amorphous InGaZnO4, O atom (of a hydroxyl; neighbours Ga at 1.93 Å (which has 3 O), In at 2.62 Å (6 O); H at 0.992 Å; 0.99 Å from the defect) at interstitial H (charge -1; as a hydroxyl; nearest metals Ga at 2.2 Å, Zn at 2.3 Å, Ga at 2.7 Å, Ga at 2.7 Å and In at 3.0 Å); LAK ΔSCF on r2SCAN geometries (remark: a learned potential made the glass; metals trap two of the electrons, and in HSE06 such forms are almost never as stable as charge +1; without the cell's charged background, about 0.2 eV higher per unit of positive charge); O 1s core-level shift (CLS) from the mean O binding energy in the pristine film: 0.93 eV